Computed values

hexagonal Ca3 Ge2 In3 Pt1 (P6̄2m, #189) by r²SCAN -> atomic volume 22.9 Å³ per atom